Simulation summary

compound; symmetry; method; remark; mixing enthalpy with respect to I-4 BeAg₂SnS₄ and I-4 BeAg₂SnTe₄ [meV/atom]
Ag₂BeSSnTe₃; P1; r2SCANh; doubtful: it includes the strain energy of another functional's geometry; 18.24